DFT results

Cd₅PbS₂Se₄ in Cm, neutral native Pb interstitial, 36-atom simulation cell by HSE06 => calculated widest DOS gap near the Fermi level E_F 0.954 eV, calculated HOMO-LUMO gap 0.954 eV
GaCdSbTe (11-20) in R3m, slab thickness = 4.4 Å by TASK => E_vac − E_CBM 3.07 eV
lanthanum yttrium phosphide LaY₄P₅ in Immm, (001) surface, slab thickness = 10.0 Å by r²SCAN+SOC => work function φ 3.71 eV
ZrPS in C2/m, Br substituting for S, site fraction 1/10 by HSE06 => electronic DOS in a window of about ±0.4 eV centered on the Fermi energy 0.107 states/eV per atom
Al₂GeTe in I-42d by r2SCAN => atomic volume 26.7 Å³/atom
Al2SiSe in I-42d by PET-OMAD-S+D3(BJ) (machine-learned potential) => E_f -0.19 eV atom⁻¹
tungsten molybdenum carbide WMoC₂ in Imm2, (100) surface, slab thickness = 4.3 Å by HSE06 => work function φ 4.40 eV
sodium carbide NaC in Immm, (010) surface, slab thickness = 16.2 Å by WC => IP 5.18 eV
BaN₃Cl (010) in P2₁/m, slab thickness = 4.4 Å by HISS => calculated band gap 6.18 eV
TiCr2 in Fd-3m, In substituting for Ti, 1 in 8 by OFR2 => electronic DOS in a window of about ±0.4 eV centered on the Fermi energy 0.772 states/eV per atom
rhombohedral In₂O₃ (11-20), slab thickness = 8.3 Å by HISS => calculated band gap 2.92 eV [measured: bulk In2O3 (corundum (α), R-3c): optical gap 3.7 eV]
Co-Ni-Zn compound Co₂Ni₈Zn in C2/m, (100) surface, slab thickness = 6.1 Å by PBEsol => net spin moment 0.79 μB per atom